MACE-MPA-0 (machine-learned potential) gives SrGaN (P4/nmm) (remark: without LO-TO splitting) a highest phonon wavenumber at q = 0 (without LO–TO splitting) of 617 1/cm.
PET-OMAD-S (machine-learned potential) predicts that SrIrGe2 (R-3m) (+1.5% biaxial strain in the (0001) plane) has a lowest optical-branch frequency at the BZ center (negative for an imaginary mode) of 69.95 1/cm.
DFT-PBEsol predicts that SnGe7 (Pmm2) has a volume per atom of 24 Å^3/atom.
DFT-HSE06 predicts that SrCuPb (I41md) has a volume per atom of 28 Å^3/atom.